Calculated properties

r2SCANh predicts that RhScTe in F-43m, cubic has a total magnetic moment per atom of 0.00 μ_B/atom.
r2SCAN+U predicts that Fe2MgCu3O8 in R-3m, rhombohedral has a total magnetic moment per atom of 0.36 μ_B/atom.
PBEsol gives AuHf in Pm-3m, cubic a total magnetic moment per atom of 0.00 μ_B/atom.
r²SCAN gives Zr3SiC in Cmcm, orthorhombic a total magnetic moment per atom of 0.00 μ_B/atom.
r²SCAN predicts that Cr4SiSe8 in F-43m, cubic has a total magnetic moment per atom of 0.00 μ_B/atom.
r²SCAN gives Hf3Sc in Cmcm, orthorhombic a total magnetic moment per atom of 0.00 μ_B/atom.
r²SCAN predicts that BaK2O2 in P-3m1, trigonal has a total magnetic moment per atom of 0.00 μ_B/atom.
r²SCAN predicts that SiTeS in P21/c has a total magnetic moment per atom of 0.00 μ_B/atom.
HSE06 predicts that Ti5Sr4BaO15 in P4/mmm, tetragonal has a total magnetic moment per atom of 0.00 μ_B/atom.
r2SCAN+rVV10 predicts that AlLa3S6 in Cmc2_1, orthorhombic has a total magnetic moment per atom of 0.00 μ_B/atom.
r²SCAN gives LiNiBe4 in F-43m a total magnetic moment per atom of 0.00 μ_B/atom.
r²SCAN gives yttrium scandate (YScO3) in Ibca, orthorhombic a total magnetic moment per atom of 0.00 μ_B/atom.
r2SCAN+rVV10 predicts that PtNa2Te2 in Cmc2_1, orthorhombic has a total magnetic moment per atom of 0.00 μ_B/atom.
r²SCAN predicts that MnCu2Te3 in Fdd2, orthorhombic has a total magnetic moment per atom of 0.62 μ_B/atom.
r²SCAN gives Y4SiS3 in I4/mmm, tetragonal a total magnetic moment per atom of 0.00 μ_B/atom.
r2SCAN+rVV10 predicts that sulvanite Cu3NbSe4 in P-43m has a total magnetic moment per atom of 0.00 μ_B/atom.
r²SCAN gives Ba4Si23 in Pm-3n, cubic a total magnetic moment per atom of 0.00 μ_B/atom.
r²SCAN predicts that ZrO2 in P21/m has a total magnetic moment per atom of 0.00 μ_B/atom.
r²SCAN predicts that ordered Mg0.8Cd0.2Se in Cmc2_1, orthorhombic has a total magnetic moment per atom of 0.00 μ_B/atom.
r²SCAN gives AlBa3O5 in Pnma, orthorhombic a total magnetic moment per atom of 0.00 μ_B/atom.
r2SCAN+rVV10 predicts that BiZrMg in P4/nmm, tetragonal has a total magnetic moment per atom of 0.00 μ_B/atom.
r²SCAN predicts that Al2Cu15La2 in R-3m, rhombohedral has a total magnetic moment per atom of 0.00 μ_B/atom.
r2SCANh predicts that ferrous orthosilicate (Fe2SiO4) in Pnma, orthorhombic has a total magnetic moment per atom of 0.00 μ_B/atom.
HSE06 predicts that corundum-type Nb2Mg4O9 has a total magnetic moment per atom of 0.00 μ_B/atom.
r2SCAN+rVV10 predicts that barium calcium tungstate (Ba2CaWO6) in I4/m, tetragonal has a total magnetic moment per atom of 0.00 μ_B/atom.
r2SCAN+U gives Mg2Mn3O8 in C2/m a total magnetic moment per atom of 0.00 μ_B/atom.
r²SCAN predicts that MoMgLuNaO6 in P2_1, monoclinic has a total magnetic moment per atom of 0.00 μ_B/atom.
r²SCAN predicts that Sr4CaO5 in R-3m has a total magnetic moment per atom of 0.00 μ_B/atom.
r2SCAN+rVV10 predicts that TiScAs in P4/nmm, tetragonal (remark: the magnetic order is undecided) has a total magnetic moment per atom of 0.00 μ_B/atom.
r²SCAN gives BaPdGe in P213 a total magnetic moment per atom of 0.00 μ_B/atom.
PBEsol gives Mo3ZrN4 in Pm-3m, cubic a total magnetic moment per atom of 0.00 μ_B/atom.
r²SCAN gives Sn4Au5Sb in R-3m, rhombohedral a total magnetic moment per atom of 0.00 μ_B/atom.